Compound; System; Theory; Remark; Result
the reaction cyclo[CH(SiH3)CHCHCHCH]* → cyclo[CH(SiH2)CHCHCHCH]* + H* on Si-terminated MnP-type RhSi(011) (axes b < a < c); -; optB88-vdW//rev-vdW-DF2; "the same calculation in rev-vdW-DF2 missed its lab check; the barrier may be too low, as DFT didn't follow the whole path; it probably has a faster way to split"; apparent activation barrier, referenced to the gas-phase reactant -1.53 eV
elementary step MoCl4* → MoCl3* + Cl* on H-covered Mo(110) with 5.3 preadsorbed H atoms per nm²; supercell area of 1.12 nm²; RPBE//rev-vdW-DF2; the barrier may be too low, as DFT didn't follow the whole path; "apparent activation barrier, referenced to the gas-phase reactant -3.22 eV; E_TS(covered) − E_TS(clean), both relative to the gas phase 0.21 eV"